Simulation summary

hydroxylated wurtzite ZnO(0001) (5.6 bridging OH/nm²), O atom (in C9H21O3Ti; bonded to C and Ti; one of 2 alike) of the adsorbed product of the step O-H* + Ti(OiPr)4 → O-Ti(OiPr)3* + iPrOH, areal coverage of 0.92 per square nanometer / r²SCAN ΔSCF on r²SCAN+rVV10 geometries (remark: its lab check passed, but had no case like this; the slab has an unscreened polarization field; the product may have lower forms) / O 1s final-state shift vs. the substrate line: 0.83 eV